PBEsol run on NaInGeO4 (I-4) finished: shear modulus (Hill average) = 16.02 GPa, Young's modulus (Hill average) = 42.62 GPa, elastic constant C11 = 58.54 GPa, elastic constant C12 = 33.20 GPa, elastic constant C13 = 36.57 GPa
MACE-MPA-0 (machine-learned potential) run on Mg4NbS5 (I4/m) finished: shear modulus (Hill average) = 38.10 GPa, Young's modulus (Hill average) = 99.21 GPa, elastic constant C11 = 142.5 GPa, elastic constant C12 = 55.90 GPa, elastic constant C13 = 51.10 GPa, elastic constant C33 = 150.4 GPa